First-principles data

V_O + H near the interface of a-Al₂O₃ on bixbyite In₂O₃(001) (0.1 Å into the a-Al₂O₃ from interface 1) was studied in r²SCAN (remark: one site in one model; a metastable level in HSE06; the passivant doesn't stay bonded at the defect; the same calculation in HSE06 missed its lab check), where its +2/+1 transition level above the VBM of bixbyite In₂O₃ equals 1.63 eV.